{"formula": "Zr2Ru3PdSi3", "sg": "Amm2", "xc": "DFT (LDA)", "remark": "doubtful: it includes the strain energy of another functional's geometry", "formation energy [eV/atom]": -0.8}
{"formula": "hafnium aluminum nitride Hf₆Al₂N", "sg": "Fm3̄m, cubic", "xc": "DFT (PBEsol)", "formation energy [eV/atom]": -0.6}
{"formula": "CHf₂N₂Nb₂", "sg": "Imm2, orthorhombic", "xc": "DFT (PBEsol)", "formation energy [eV/atom]": -1.2}
{"formula": "Sc-Rh-Ni compound Sc₃RhNi₂", "sg": "P4/mmm, tetragonal", "xc": "hybrid DFT (HSE06)", "remark": "doubtful: it includes the strain energy of another functional's geometry", "formation energy [eV/atom]": -0.7}
{"formula": "lanthanum indate", "sg": "P6₃/mmc, hexagonal", "xc": "MACE-MPA-0+D3(BJ) (machine-learned potential)", "formation energy [eV/atom]": -2.8}
{"formula": "AuSn2Sb", "sg": "R-3m", "xc": "hybrid DFT (HSE06)", "remark": "doubtful: it includes the strain energy of another functional's geometry", "formation energy [eV/atom]": 0.0}
{"formula": "titanium iridium germanide TiIrGe", "sg": "Pnma, orthorhombic", "xc": "MS0", "remark": "doubtful: it includes the strain energy of another functional's geometry", "formation energy [eV/atom]": -0.8}
{"formula": "AlAs₂Ga₅P₄", "sg": "Pm, monoclinic", "xc": "DFT (PBEsol)", "formation energy [eV/atom]": -0.4}
{"formula": "V2Ru2Ga", "sg": "Cmcm", "xc": "MS-PBEl", "remark": "doubtful: it includes the strain energy of another functional's geometry", "formation energy [eV/atom]": -0.4}
{"formula": "gold gallium selenide AuGaSe₂", "sg": "I4̄2m, tetragonal", "xc": "hybrid DFT (HSE06)", "formation energy [eV/atom]": -0.4}
{"formula": "BaSrSi", "sg": "F-43m", "xc": "DFT (r2SCAN)", "formation energy [eV/atom]": -0.4}
{"formula": "Cu2CdSiO4", "sg": "Pmn21", "xc": "PBEsol+D3(BJ)", "remark": "doubtful: it includes the strain energy of another functional's geometry", "formation energy [eV/atom]": -1.4}